Calculated properties

[transition-state theory on r2SCAN+rVV10 (no better than guessing on published processes)] bare W(110) versus amorphous Si3N4 with 4.3 NH2 and 4.3 NH per nm², initial uptake of HfI4 after the inhibitor acetylacetone (enol) (100 Pa; a layer with a one-molecule gap in each cell wherever it stays), precursor at 10 Pa (remark: this method missed its lab check on sticking probabilities; first steps on ideal surfaces, not a film's selectivity; one patch of a glass that a learned potential made; the slab has a lower form; this approach missed its lab check on selectivity; uptake on Si3N4 may be too high; uptake on W(110) may be too high): base-10 logarithm of the uptake rate on W(110) relative to Si3N4 at 150 °C = 0.0, base-10 logarithm of the uptake rate on W(110) relative to Si3N4 at 250 °C = 0.0, base-10 logarithm of the uptake rate on W(110) relative to Si3N4 at 350 °C = 0.0